Calculated properties

crystal	system	theory	O vib. freq. (fixed host, min. of 3 modes) [cm^-1]	median of the three oxygen vibration frequencies in the rigid-lattice approximation [cm^-1]	highest of three vibrational eigenfrequencies with only the O atom free to move [cm^-1]
subsurface O_i in Rh(100)	the most weakly bound atom of an adsorbed layer of 5.2 O atoms/nm² (3 per cell), with the others left on the surface, most stable site up to 2.15 Å deep	rev-vdW-DF2	384	521	582
atomic O on the W(100) surface	1.2 O atoms/nm², most stable site	rev-vdW-DF2	190	366	583